Simulation summary

With r²SCAN with half a core hole, we obtain for an O atom (neighbours Ga at 1.79 Å (which has 4 O), Ga at 1.88 Å (5 O), Zn at 2.01 Å (5 O)) in a-InGaZnO4 model prepared by cooling at 270 K/ps (defect-free, quenched sample 4, rearranged to a lower form, 1 eV broadening, energy scale calibrated to ZnO's measured peak) (remark: such values missed their lab check; a learned potential made the glass) an onset of the O K-edge absorption (where the cross-section reaches 0.25 Mb) of 532.66 eV, a centroid of the O K-edge absorption (over 528 to 548 eV) of 539.05 eV, a peak energy of the O K-edge absorption (1st of 2 peaks) of 536.0 eV and a peak energy of the O K-edge absorption (2nd of 2 peaks) of 539.1 eV.